Simulation summary

crystal & theory & reflectance (450 nm) [%] & reflectance (550 nm) [%] & reflectance (633 nm) [%] & reflectance (650 nm) [%] \\
\hline
L12 PuPd$_3$ & DFT (r2SCAN) & 51 & 48 & 43 & 42 \\